DFT results

With r²SCAN, we obtain for tetragonal Mg$_{2}$NiRh$_{5}$B$_{2}$ [P4/mbm, No. 127] a partial DOS of Ni 3d states at E$_{F}$ per eV and Ni atom of 0.88, a partial DOS of Rh 4d states at E$_{F}$ per eV and Rh atom of 0.42 and a partial DOS of B 2p states at E$_{F}$ per eV and B atom of 0.12.
With r²SCAN, we obtain for ScZr4S8 [R-3m] an ε$_{2}$ at 0.5 eV excluding the intraband (Drude) term of 7.1, an ε$_{2}$ at 0.75 eV excluding the intraband (Drude) term of 6.2, an ε$_{2}$ at 1 eV excluding the intraband (Drude) term of 2.5, an ε$_{2}$ at 1.25 eV excluding the intraband (Drude) term of 1.2, an ε$_{2}$ at 1.5 eV excluding the intraband (Drude) term of 2.1 and an ε$_{2}$ at 2 eV excluding the intraband (Drude) term of 2.0.
Calculations on monoclinic EuAgScS$_{3}$ [C2/m, No. 12] with r²SCAN yield a partial DOS of Ag 4d states at E$_{F}$ per eV and Ag atom of 0.004, a partial DOS of Eu 5d states at E$_{F}$ per eV and Eu atom of 0.022, a partial DOS of Eu 4f states at E$_{F}$ per eV and Eu atom of 1.42, a partial DOS of Sc 3d states at E$_{F}$ per eV and Sc atom of 0.033 and a partial DOS of S 3p states at E$_{F}$ per eV and S atom of 0.011.
Calculations on tetragonal Rh$_{2}$PdSb [I4/mmm, No. 139] with r²SCAN yield a bare conduction-electron plasma energy E$_{p}$ of 5.22 eV, a smallest eigenvalue of the unscreened plasma frequency tensor of 4.62 eV, a ħω of the lowest plasmon of 20.68 eV, a negative of the ratio of the real to the imaginary part of the permittivity at 633 nm of 0.34, a solar energy absorption of an opaque layer of 37 % and a VLT (10 nm film) of 24 %.
Calculations on monoclinic ordered In$_{0.5}$Al$_{0.5}$Se [Cm, No. 8] with r²SCAN yield a non-SOC r2SCAN band gap of 0.96 eV.
With r²SCAN, we obtain for hexagonal Zr$_{6}$RhGa$_{2}$ [P$\bar{6}$2m, No. 189] an average QTAIM charge of Zr of 0.92 e, an average QTAIM charge of Rh of -2.25 e and an average QTAIM charge of Ga of -1.65 e.
Calculations on orthorhombic La$_{3}$Al$_{2}$Si$_{3}$ [Cmcm, No. 63] with r²SCAN yield a ρλ along the worst axis of 47.3 ×10⁻¹⁶ Ω m² and a spin polarisation of the current of -4 %.
With r²SCAN, we obtain for orthorhombic Ca$_{2}$AgSbS$_{4}$ [Fmm2, No. 42] an average QTAIM charge of Ag of 0.45 e, an average QTAIM charge of Ca of 1.53 e, an average QTAIM charge of Sb of 1.22 e and an average QTAIM charge of S of -1.18 e.
With r²SCAN, we obtain for Mg3CdO4 [Pmmm] a m$_{e}$* along c of 0.30 mₑ, an electron effective mass m$_{e}$* along the b direction of 0.32 mₑ and an electron effective mass m$_{e}$* along the a direction of 0.34 mₑ.
Calculations on Ba2Pd6InSi [R-3m] with r²SCAN yield a C$_{11}$ of 119 GPa, a C$_{12}$ of 67.5 GPa, a C$_{13}$ of 65.9 GPa, a C$_{33}$ of 100 GPa, a C$_{44}$ of 5.6 GPa and a C$_{14}$ of -11.9 GPa.
With r2SCAN with spin–orbit coupling, we obtain for C14H13F2N3O2S [P-1] a valence-band spin splitting of 0.00 meV, a linear spin-splitting coefficient for holes of 0.00 eV Å, a spin splitting Δ$_{CB}$ of 0.00 meV and a coefficient α of the linear-in-k spin splitting in the conduction band of 0.00 eV Å.
Calculations on tetragonal Ba$_{2}$ZnGa$_{4}$Si$_{3}$ [P$\bar{4}$m2, No. 115] with r²SCAN yield an absorption cross section per unit volume of a small sphere in water from 400 to 700 nm of 12 μm²/μm³ and an absorption cross section per unit volume of a small sphere in water from 700 to 1350 nm of 4.1 μm²/μm³.
With r²SCAN, we obtain for monoclinic Zr$_{2}$Rh$_{2}$Ge [C2/c, No. 15] a partial DOS of Zr 4d states at E$_{F}$ per eV and Zr atom of 0.74, a partial DOS of Rh 4d states at E$_{F}$ per eV and Rh atom of 0.36, a partial DOS of Ge 4s states at E$_{F}$ per eV and Ge atom of 0.016 and a partial DOS of Ge 4p states at E$_{F}$ per eV and Ge atom of 0.33.
Calculations on monoclinic NbPt$_{7}$ [C2/m, No. 12] with r²SCAN yield an average interband ε₂ between 800 and 2500 nm of 77.
Calculations on rhombohedral InGa$_{2}$NpCl$_{6}$ [R3, No. 146] with r2SCAN+rVV10 shifted to the HSE06 gap yield a RI at 589 nm (polarization ⊥ c) of 2.02 and a n (E ∥ c, λ = 589 nm) of 2.09.
Calculations on hexagonal HfZrCTe [P$\bar{6}$m2, No. 187] with r²SCAN yield a bare plasma frequency ω$_{pl}$ of 3.30 eV, a √⟨v_F²⟩ of 6.30 ×10⁵ m/s, a ρ·λ of 29.3 ×10⁻¹⁶ Ω m², a min. plasma freq. of 2.69 eV, a largest intraband plasma frequency of 3.57 eV and a resistivity–mean free path product along the best axis of 24.7 ×10⁻¹⁶ Ω m².
Calculations on tetragonal La$_{2}$Pd$_{3}$ZnSb$_{4}$ [P$\bar{4}$m2, No. 115] with r²SCAN yield an average volume per atom of 23 Å3/atom.
With r²SCAN, we obtain for monoclinic Na$_{3}$LaPu$_{2}$S$_{6}$ [C2/m, No. 12] a net spin moment of 0.8 μ_B/atom.
Calculations on Pt3Al7 [Im-3m] with r²SCAN yield a DOS at E$_{F}$ with SOC of 0.27 per eV per atom and a binding energy per atom relative to free atoms (SOC included) of 4.86 eV/atom.
Calculations on hexagonal TiCo$_{6}$Si$_{6}$ [P6/mmm, No. 191] with r²SCAN yield a spectral reflectance R(λ) at 450 nm of 41 %, a spectral reflectance R(λ) at 550 nm of 41 %, a spectral reflectance R(λ) at 633 nm of 42 % and a spectral reflectance R(λ) at 650 nm of 42 %.
With r²SCAN, we obtain for CaV2O6 [C2/c] an electron density-of-states effective mass of 5.7 mₑ, a N$_{C}$ (300 K) of 3.4e+20 cm^-3, an energy separation between the two lowest conduction bands of 0.00 eV, an effective mass of a hole (m*$_{h}$) of 6.8 mₑ, a hole density-of-states effective mass of 11 mₑ and an effective density of states for holes at T = 300 K of 8.7e+20 cm^-3.
Calculations on tetragonal PdPt [I4$_{1}$/amd, No. 141] with r²SCAN yield a palladium 4d occupation number per atom of 9.2, a centre of gravity of the occupied Pd 4d states with respect to the Fermi energy of -2.83 eV, a platinum 5d occupation number per atom of 8.9 and a centre of gravity of the occupied Pt 5d states with respect to the Fermi energy of -3.18 eV.
Calculations on Fe3Pd4Au [Pmma] with r²SCAN yield a net spin moment of 1.4 μ_B/atom.
Calculations on monoclinic Fe$_{2}$InCl$_{8}$ [Cm, No. 8] with r2SCAN+U+rVV10 yield a CBM effective mass of 11.00 mₑ.